Formula; Space group; System; Functional; Surface energy [J/m²]
RhBi₂; P2₁/c; (100)-oriented surface, different surface termination; r2SCAN+rVV10; 1.0